Computed values

Calculations on L10 AuAg [P4/mmm] (-3% uniaxial strain along [100]) with PBE (remark: without LO-TO splitting) yield a top optical phonon of 146 cm⁻¹.